formula, space group, method, elastic constant C33 [GPa], elastic constant C44 [GPa], Poisson's ratio (Hill average), longitudinal speed of sound in a polycrystal [km/s], transverse speed of sound in a polycrystal [km/s], elastic Debye temperature [K]
K₅InO₂S, P4/mmm, GGA-PBEsol, 52.48, 13.44, 0.250, 4.029, 2.326, 252.0